We ran rev-vdW-DF2 on P(CH3)3 adsorbed on Al/Cu-terminated θ-CuAl2(101) and found that its shortest bond from adsorbate P to surface Cu is 2.28 Å and its longest C-P bond length within the adsorbate is 1.84 Å.